compound	space group	method	result
Ag3Cd2RuO6	C2/m	DFT (r2SCAN)	splitting between the top valence band and the next same-spin band 0.00 eV
trigonal HgNi₂Br₆	P3̄1m, trigonal	r2SCAN+U+rVV10	splitting between the top valence band and the next same-spin band 0.00 eV
rhombohedral Al₃Sn(BO₃)₄	R32, rhombohedral	DFT (r2SCAN)	splitting between the top valence band and the next same-spin band 0.01 eV
KLuNiO3	Cmcm	r2SCAN+U	splitting between the top valence band and the next same-spin band 0.11 eV
NpHS	P-6m2	DFT (r2SCAN)	splitting between the top valence band and the next same-spin band 0.17 eV
tetragonal SrEuCl₂F₂	P4mm, tetragonal	DFT (r2SCAN)	splitting between the top valence band and the next same-spin band 0.00 eV
trigonal BaUTaO₆	P3̄1c, trigonal	r2SCAN+U	splitting between the top valence band and the next same-spin band 0.00 eV; absolute energy difference between the majority- and minority-spin VBMs 1.32 eV
orthorhombic MgV₂O₅	Cmcm, orthorhombic	r2SCAN+U	splitting between the top valence band and the next same-spin band 0.00 eV
Cs2RbMn2Cl7	I4/mmm	r2SCAN+U+rVV10	splitting between the top valence band and the next same-spin band 0.00 eV
cubic NaOsF₆	Fm3̄m, cubic	DFT (r2SCAN)	splitting between the top valence band and the next same-spin band 0.01 eV
monoclinic Ba₃RuO₆	P2₁/c, monoclinic	DFT (r2SCAN)	splitting between the top valence band and the next same-spin band 0.00 eV
cubic Cs₂GaVBr₆	Fm3̄m, cubic	r2SCAN+U+rVV10	splitting between the top valence band and the next same-spin band 0.46 eV
monoclinic C₅H₁₁MnNO₆	Cc, monoclinic	r2SCAN+U+rVV10	splitting between the top valence band and the next same-spin band 0.06 eV
MgMnGe2O6	C2/c	r2SCAN+U	splitting between the top valence band and the next same-spin band 0.03 eV
tetragonal TlVCl₄	I4₁/amd, tetragonal	r2SCAN+U+rVV10	splitting between the top valence band and the next same-spin band 0.14 eV
MnSb2S4	Pnma	DFT (r2SCAN)	splitting between the top valence band and the next same-spin band 0.02 eV
monoclinic TlCo(SO₄)₂	C2/m, monoclinic	r2SCAN+U	splitting between the top valence band and the next same-spin band 0.07 eV
monoclinic CaLaFeVO₆	Pc, monoclinic	r2SCAN+U	splitting between the top valence band and the next same-spin band 1.06 eV
tetragonal LuWO₄	I4₁/a, tetragonal	r2SCAN+U	splitting between the top valence band and the next same-spin band 0.57 eV
Fe3(BO3)2	Pnnm	r2SCAN+U	splitting between the top valence band and the next same-spin band 0.24 eV
triclinic PbMnSn₂Cl₈	P1̄, triclinic	r2SCAN+U+rVV10	splitting between the top valence band and the next same-spin band 0.08 eV
monoclinic RbMgMnBr₅	C2/c, monoclinic	r2SCAN+U+rVV10	splitting between the top valence band and the next same-spin band 0.00 eV
triclinic Tl₂HgReCl₈	P1̄, triclinic	r2SCAN+rVV10	splitting between the top valence band and the next same-spin band 0.06 eV
monoclinic Na₄RuN₃	Cc, monoclinic	DFT (r2SCAN)	splitting between the top valence band and the next same-spin band 1.26 eV